Computed values

Formula & Functional & Remark & Result \\
\hline
amorphous Hf$_{0.5}$Si$_{0.5}$O$_{1.22}$N$_{0.52}$ on top of 4H-SiC & r²SCAN & a learned potential made the glass & insulator density 6.02 g/cm³; insulator's optical permittivity 3.73 \\
Fm-3m Ag(111) on Fm-3m Cs2SnCl6(111) & r²SCAN+rVV10 & this method failed a lab check: work of separation & work of separation 0.358 J/m² \\